First-principles data

The reaction C2H5S* + H2O → C2H6S + OH* at a full inhibitor layer of diethyl sulfide (bound by Et2S → C2H5S* + C2H5*; 2.7 per nm²) on bare (110) face of tungsten (1.48 nm² cell) was studied in rev-vdW-DF2//r²SCAN+rVV10 (remark: r2SCAN+rVV10 missed its lab check on layers' densities and losses; the reference surface relaxed to a lower form), where its activation barrier (from the adsorbed state) equals 0.67 eV, its transition-state energy (relative to the separated reactants) equals 0.37 eV, its reaction energy (from the separated reactants to the adsorbed products) equals 0.11 eV, its reaction energy (from the separated reactants to the separated products) equals 1.64 eV, its reaction energy (from the separated reactants to the separated products, with the surface annealed) equals 1.27 eV and its desorption energy of the gaseous product equals 1.54 eV. Within r²SCAN+rVV10, dicarbonyl(cyclopentadienyl)(ethyl)ruthenium adsorbed on non-crystalline RuO2 skin on Ru(0001) carrying 3.8 OH groups per nm² (native oxide of ruthenium, modelled) (1.57 nm² cell) (remark: one patch of a glass that a learned potential made) is found to have a change in the cell's dipole moment on adsorption (positive if its positive end points outward) of 0.58 e Å, a change in work function on adsorption of -0.66 eV, a zero-point correction to the adsorption energy of 0.02 eV and a harmonic entropy of adsorption (250 °C, 1 bar) of -195 J/(mol K).